amorphous InGaZnO4 of low density (5.53 g/cm³), O atom (bonded to 1 In, 1 Ga and 1 Zn; 2.92 Å from the defect) at an O vacancy (charge +2; the missing O was bonded to 2 In, 1 Ga and 1 Zn; nearest metals Zn at 2.2 Å, In at 2.5 Å, In at 2.6 Å, Ga at 3.0 Å and Ga at 3.3 Å)
functional: DFT-r2SCAN
remark: not checked against measurements; a learned potential made the glass; includes a lasting rearrangement of the glass; without the cell's charged background, about 0.2 eV higher per unit of positive charge; with the core hole its sign may differ
O 1s binding energy shift in the initial-state approximation, relative to the O mean in the pristine film: 0.01 eV
O 1s binding energy shift in the initial-state approximation, relative to the same atom without the defect: 0.26 eV